## Ti2W3 in #166, +3% (0001) biaxial strain, out-of-plane dimension fixed
EAM (force field) results
lowest zone-center optical phonon frequency (negative if imaginary): 120.7 cm^-1